Computed values

Q: What does DFT-PBEsol give for the neutral point defect v_{Hf} (site 2 of 5) in ordered Hf3In0.75Ga0.25 (P4/mmm) (relative to the pure elements, supercell of 32 atoms)?
A: The defect formation energy is 1.72 eV.

Task: estimate the DFT-r2SCAN result for the neutral point defect Au_{Si} in YAu2Al4Si (P4/nmm) (relative to the pure elements, supercell of 32 atoms).
Answer: defect formation energy -0.38 eV

Task: estimate the DFT-r2SCAN result for the neutral point defect v_{N} (next to 1 Nb and 5 W) in NbWCN (Cm) (relative to the pure elements, supercell of 24 atoms).
Answer: defect formation energy 4.06 eV

Task: estimate the DFT (LDA) result for a neutral C interstitial in Zr2FeSi2 (C2/m) (30-atom cell, from the pure elements) (remark: doubtful: it includes the strain energy of another functional's geometry).
Answer: defect formation energy 0.66 eV